compound, space group, functional, calculated E_g [eV]
C9H12ClN3O4, P-1, hybrid DFT (HSE06), 3.24